Computed values

r2SCAN+rVV10//rev-vdW-DF2 run on CH3OH* dissociation to CH2OH* and H* on Mo/Si-terminated t-MoSi2(110) (remark: the same calculation in rev-vdW-DF2 missed its lab check; the barrier may be too low, as DFT didn't follow the whole path) finished: activation barrier relative to the adsorbed reactant = 1.40 eV, transition-state level on the energy profile, with the gas-phase reactant as zero = 0.44 eV
optB88-vdW//rev-vdW-DF2 run on bond-breaking step that turns adsorbed CH3C(C)NH2 into adsorbed CH2C(C)NH2 plus hydrogen adatom on Co/Si-terminated CoSi2(110) (remark: the same calculation in rev-vdW-DF2 missed its lab check; the barrier may be too low, as DFT didn't follow the whole path) finished: activation barrier relative to the adsorbed reactant = 1.20 eV
optB88-vdW//rev-vdW-DF2 run on reaction Ru(chd)(CO)3* → Ru(cyclo[CH2CHCHCHCHCH])(CO)3* + H* on Ru(10-15) precovered with 5.9 CO per nm², 1.69 nm² cell, chd: 1,3-cyclohexadiene (remark: the same calculation in rev-vdW-DF2 missed its lab check on clean surfaces' barriers; the barrier may be far too high, as the path may not begin at the reactant's lowest pose) finished: activation barrier relative to the adsorbed reactant = 1.67 eV
optB88-vdW//rev-vdW-DF2 run on reaction Al(CH3CH(CH2)CH3)2(hfac)* → Al(CH3CH(CH2)CH3)2* + hfac* on Al/Cu-terminated θ-CuAl2(101), hfac: hexafluoroacetylacetonate (remark: the same calculation in rev-vdW-DF2 missed its lab check; the surface itself rearranges; DFT didn't follow the whole path) finished: activation barrier relative to the adsorbed reactant = 1.10 eV, transition-state level on the energy profile, with the gas-phase reactant as zero = -1.06 eV
rev-vdW-DF2 run on reaction Ni(iPr-dad)2* → Ni(CH3CH(CH3)NCHCHNC(CH3)CH3)(iPr-dad)* + H* on Al/Ni-terminated NiAl(110) precovered with 4.9 C2H5 per nm², 1.64 nm² cell, iPr-dad: 1,4-diisopropyl-1,4-diazabutadiene (remark: this method missed its lab check on clean surfaces' barriers; the barrier may be too high, as the path starts above the reactants' lowest state) finished: activation barrier relative to the adsorbed reactant = 1.56 eV, transition-state level on the energy profile, with the gas-phase reactant as zero = 0.77 eV, TS energy shift, covered minus clean surface, gas-referenced = 1.32 eV
r2SCAN+rVV10//rev-vdW-DF2 run on fragmentation of surface-bound Al(N(CH3)2)3Cl into Al(N(CH3)2)2Cl and N(CH3)2 adsorbates on the (110) face of RuAl with a mixed aluminum–ruthenium top layer (remark: the same calculation in rev-vdW-DF2 missed its lab check; the slab's lower magnetic state isn't used) finished: activation barrier relative to the adsorbed reactant = 0.35 eV
optB88-vdW//rev-vdW-DF2 run on the reaction SiH3N(CH3)2* → SiH2N(CH3)2* + H* on Si-terminated C54-TiSi2(111) precovered with 5.9 I per nm², 1.36 nm² cell (remark: the same calculation in rev-vdW-DF2 missed its lab check on clean surfaces' barriers; an adsorbed state may be short-lived; the layer has a lower arrangement that the search missed; the saddle has no imaginary mode on a rigid slab; the surface itself rearranges) finished: activation barrier relative to the adsorbed reactant = 1.04 eV
optB88-vdW//rev-vdW-DF2 run on bond scission step c-[CH(CH3)CH2CH2CH2CH2]* → c-[C(CH3)CH2CH2CH2CH2]* + H* on the Sc/Si termination of ScSi(010) (lattice constants c < a < b) (remark: the same calculation in rev-vdW-DF2 missed its lab check) finished: activation barrier relative to the adsorbed reactant = 1.14 eV, transition-state level on the energy profile, with the gas-phase reactant as zero = 0.39 eV
optB88-vdW//rev-vdW-DF2 run on Ir(CH2CHCH2)3(ads) → Ir(CH2CHCH2)2(CH2CCH2)(ads) + H(ads) on Ir(111) at an O precoverage of 7.4 nm⁻², cell cross-section 1.61 nm^2 (remark: the same calculation in rev-vdW-DF2 missed its lab check on clean surfaces' barriers; the barrier may be far too high, as the path may not begin at the reactant's lowest pose) finished: activation barrier relative to the adsorbed reactant = 0.89 eV
RPBE//rev-vdW-DF2 run on the reaction HI* → H* + I* on Rh(111) precovered with 3.0 PF3 per nm², 1.01 nm² cell (remark: the saddle is mainly another motion than the bond's breaking; the top lies below the separated reactants or products) finished: activation barrier relative to the adsorbed reactant = -0.05 eV, Ea,rev (from separately adsorbed products) = 1.72 eV
RPBE//rev-vdW-DF2 run on CH3NH* → CH2NH* + H* step on Al-terminated D0₂₃-ZrAl3(110) finished: activation barrier relative to the adsorbed reactant = 2.31 eV
RPBE//rev-vdW-DF2 run on elementary step SiBr4* → SiBr3* + Br* on the Si-terminated (110) surface of Mo3Si at a preadsorbed Si coverage of 11.8 nm⁻², cell cross-section 1.35 nm^2 (remark: the saddle is mainly another motion than the bond's breaking; the reactant is unbound in this method, so this means little) finished: activation barrier relative to the adsorbed reactant = 0.47 eV
rev-vdW-DF2 run on dissociation of adsorbed SiCl4 into adsorbed SiCl3 and adsorbed Cl on Si-terminated MnP-type RhSi(011) (axes b < a < c) precovered with 12.6 Si atoms/nm², cell cross-section 1.58 nm^2 (remark: this method missed its lab check on clean surfaces' barriers; the search may have missed a lower arrangement of the layer; the saddle is mainly another motion than the bond's breaking) finished: activation barrier relative to the adsorbed reactant = 0.47 eV, transition-state level on the energy profile, with the gas-phase reactant as zero = 0.03 eV
rev-vdW-DF2 run on CO* → C* + O* on mixed Co/Si-terminated CoSi(100) with 3.4 CO/nm² preadsorbed, cell cross-section 1.17 nm^2 (remark: this method missed its lab check on clean surfaces' barriers) finished: activation barrier relative to the adsorbed reactant = 2.67 eV, transition-state level on the energy profile, with the gas-phase reactant as zero = 0.57 eV, TS energy shift, covered minus clean surface, gas-referenced = -0.08 eV
RPBE//rev-vdW-DF2 run on the reaction Mo((CH3)3CN)2(NH3)* → Mo((CH3)3CNH)((CH3)3CN)(NH2)* on Mo/N-terminated β-Mo2N(001) (remark: the program warned about an electronic state) finished: activation barrier relative to the adsorbed reactant = 1.03 eV
rev-vdW-DF2 run on reaction NiCp(NO)* → Ni(NO)* + (Cp)* on Ni-terminated δ-Ni2Si(100) (axes b < a < c) precovered with 2.9 N(CH3)2 per nm², cell cross-section 1.05 nm^2 (remark: this method missed its lab check on clean surfaces' barriers; the layer rearranges into a higher form than its reference, and a lower one may exist; an adsorbate's ring lies on the surface, and has nearly left its metal; the barrier may be too high, as the path starts above the reactants' lowest state; a lower path, on which other bonds change too, may exist) finished: activation barrier relative to the adsorbed reactant = 1.41 eV
r2SCAN+rVV10//rev-vdW-DF2 run on H2(ads) → 2 H(ads) on the Mo(321) surface with a preadsorbed PhEt coverage of 1.8 nm⁻², 1.67 nm² cell, PhEt: ethylbenzene (remark: the same calculation in rev-vdW-DF2 missed its lab check on clean surfaces' barriers; it may split as it lands) finished: activation barrier relative to the adsorbed reactant = 0.00 eV
optB88-vdW//rev-vdW-DF2 run on reaction Al(C2H5)(Cp)* → Al(Cp)* + C2H5* on Al/Cu-terminated η2-CuAl(001) (axes b < c < a) (remark: the same calculation in rev-vdW-DF2 missed its lab check) finished: activation barrier relative to the adsorbed reactant = 0.37 eV
optB88-vdW//rev-vdW-DF2 run on reaction Hf(NH3)CpCl2* → HfCpCl2* + NH3* on Hf/N-terminated HfN(100) (remark: the same calculation in rev-vdW-DF2 missed its lab check) finished: activation barrier relative to the adsorbed reactant = 0.13 eV
RPBE//rev-vdW-DF2 run on surface reaction Al(acac)(CH3)* → Al(acac)* + CH3* at the Pt(111) surface, acac: acetylacetonate (remark: the top lies below the separated reactants or products) finished: activation barrier relative to the adsorbed reactant = -0.01 eV
optB88-vdW//rev-vdW-DF2 run on the reaction SiH3N(CH3)2* → SiH2N(CH3)2* + H* on Si-terminated TaSi2(10-12) precovered with 7.9 Cl per nm², 1.53 nm² cell (remark: the same calculation in rev-vdW-DF2 missed its lab check on clean surfaces' barriers; the surface itself rearranges; the layer rearranges into a higher form than its reference, and a lower one may exist; an adsorbed state may be short-lived; it may split as it lands; the layer has a lower arrangement that the search missed; may include a further rebuilding of the surface) finished: activation barrier relative to the adsorbed reactant = 0.14 eV
rev-vdW-DF2 run on the reaction SiH3N(CH3)2* → N(CH3)2* + SiH3* on Ni/Si-terminated NiSi(111) precovered with 6.9 Cl per nm², 1.16 nm² cell (remark: this method missed its lab check on clean surfaces' barriers; the layer rearranges into a higher form than its reference, and a lower one may exist; only an estimate, as no saddle converged) finished: activation barrier relative to the adsorbed reactant = 1.40 eV, transition-state level on the energy profile, with the gas-phase reactant as zero = 0.66 eV
RPBE//rev-vdW-DF2 run on the reaction Al(CH2CHCH2)I* → AlI* + CH2CHCH2* on Al-terminated Ni2Al3(10-11) finished: activation barrier relative to the adsorbed reactant = 0.68 eV
RPBE//rev-vdW-DF2 run on surface reaction SiH4* → SiH3* + H* on the (110) face of CsCl-type RuSi with mixed Ru–Si termination and 3.1 preadsorbed PF3 per nm², cell cross-section 0.97 nm^2 finished: activation barrier relative to the adsorbed reactant = 0.32 eV, Ea,rev (from separately adsorbed products) = 0.41 eV, transition-state level on the energy profile, with the gas-phase reactant as zero = -0.12 eV, TS energy shift, covered minus clean surface, gas-referenced = 0.41 eV